4-atom Ag cluster on TiN(111) terminated by a complete NH layer at the positions of the next N layer, putative global minimum, unreacted with the surface by DFT (PBEsol) (remark: the same calculation in r2SCAN+rVV10 missed its lab check; a larger cell may hold a lower, longer shape; an idealized termination) -> −E_form per atom of the adsorbed cluster, relative to isolated adatoms (positive = stable) 0.92 eV, E_(N−1) + E1 − EN (adsorbed clusters and isolated adatom) 1.17 eV, formation energy per metal atom (reference: bulk metal) 1.45 eV, average binding energy per atom of the supported cluster, free-atom reference (positive = bound) 1.63 eV, binding energy relative to separate adsorbed clusters of 2 and 2 atoms (positive if bound) 1.01 eV
ZrAl3 (I4/mmm), (101) surface, outer planes as cut: Al/Zr/Al/Al at depths of 0.0/0.5/1.0/1.5 Å, axes: 4.0 × 4.0 × 17.3 Å by r²SCAN+rVV10//rev-vdW-DF2 (remark: not checked against measurements) -> E_surf (at mid-range chemical potentials) 1.98 J m-2
amorphous indium gallium zinc oxide (In:Ga:Zn = 1:2:1 in atomic ratio) with interstitial hydrogen, 171-atom model no. 5 by HISS + transition-state theory with r²SCAN prefactors (remark: a learned potential made the glass; the activation energy is too high, to judge by measurements) -> log10 diffusion coefficient (cm²/s) of the defect with charge +1 at T = 100 °C -18.4, log10 diffusion coefficient (cm²/s) of the defect with charge +1 at T = 200 °C -14.8, log10 diffusion coefficient (cm²/s) of the defect with charge +1 at T = 300 °C -12.5, log10 diffusion coefficient (cm²/s) of the defect with charge +1 at T = 400 °C -10.9
gas-phase dissociation GaH2(NHMe)⁻ → GaH(NHMe) + H⁻ by ωB97M-V//ωB97X-D3(BJ) (remark: not checked against measurements; the ion is at best metastable) -> E_diss at 0 K 2.56 eV
oxygen interstitial (O_i) in low-density amorphous InGaZnO4, density 5.53 g/cc, charge 0, as a peroxide ion, with O bonded to Zn at 2.09 Å, In at 2.12 Å, and O bonded to Zn at 2.14 Å, In at 2.15 Å by r2SCAN meta-GGA (remark: a learned potential made the glass) -> d_O–O 1.505 Å, ω_max of the defect (harmonic, host fixed) 857 cm⁻¹, mean QTAIM charge of those O atoms -0.69 e
OSG (SiCOH) with two methyl groups per three Si atoms (modeled as Si27C18O45H54), reaction Si-CH3 + HF → Si-F + CH4 of one molecule with one Si-CH3 bond, site selected as typical, Si–C distance 1.84 Å, first shell of 3 O and 1 C for the attacked Si, 3 H and 1 Si for the leaving C, Si–C–neighbor angles 110°, 111°, 111° by PBE0-D3(BJ) on r²SCAN+rVV10 geometries (remark: the glass is a bond-switching model) -> theoretical supercell bandgap at the Γ point prior to insertion of the molecule 7.88 eV, theoretical supercell band gap at Γ with the unreacted molecule nearby 8.05 eV, theoretical band gap Eg at Γ for the transition structure 7.74 eV, theoretical Γ-point band gap of the product supercell 8.01 eV
elementary step CH3C(CH)OH* + * → CH2C(CH)OH* + H* on Ru(10-15) by rev-vdW-DF2 -> C–H distance in the transition state, breaking bond 1.44 Å, ν‡ (magnitude of the imaginary frequency, fixed slab) 789 cm⁻¹, q_Bader(ads) at the TS -0.66 e, E_ZPE(TS) − E_ZPE(IS) -0.22 eV
the reaction TaN* → Ta* + N* on N-terminated ε-TaN(10-11) by r²SCAN+rVV10//rev-vdW-DF2 (remark: the same calculation in rev-vdW-DF2 missed its lab check; the barrier may be far too high, as the path may not begin at the reactant's lowest pose) -> Ea from the adsorbed reactant 1.85 eV
single Br_Si defect 3.1 Å beneath the Si-terminated (111) surface of C54-TiSi2, axes chosen so that a < b < c by rev-vdW-DF2 (remark: the clean surface is partly reconstructed) -> perpendicular height of bromine measured from the outermost atoms of the clean surface -3.13 Å, shift of Br from its lattice site 0.05 Å, shortest d(Br–Ti) 2.54 Å, shortest d(Br–Si) 2.74 Å, net Bader charge of Br -0.72 e, maximum host-atom displacement 0.33 Å
splitting of chemisorbed SiHCl2 into adsorbed SiHCl and a chlorine adatom on Si-terminated NbSi2(10-12) by rev-vdW-DF2 (remark: this method missed its lab check) -> Ea from the adsorbed reactant 0.09 eV
a-TiO2 with an OH site density of 4.1 sites/nm², reaction O-[C4H12NSi]* + Ru(EtCp)2 → O-Ru(EtCp)* + [C4H12NSi]EtCp* (Ru(EtCp)2 = bis(ethylcyclopentadienyl)ruthenium) at a full inhibitor layer of bis(dimethylamino)dimethylsilane (bound by SiMe2(NMe2)2 + H* → SiC4H12N* + C2H7N; 2.0 per nm²), surface cell area 1.46 nm², p = 10 Pa by transition-state theory on optB88-vdW//r²SCAN+rVV10 (remark: not checked against measurements; one patch of a glass that a learned potential made; with estimated vibrations) -> log10 k_fwd (k_fwd in s⁻¹, adsorbed reactant) at 250 °C -18.6
AlHMe2 adsorbed on bare Cu(111), adsorbed as the whole molecule, 1.14 per square nanometre by r²SCAN+rVV10 -> d_min(Al_ads-Cu_surf) 2.49 Å, d_min(H_ads-Cu_surf) 1.59 Å, maximum change in Al–H bond length upon adsorption 0.250 Å, maximum change in Al–C bond length upon adsorption 0.022 Å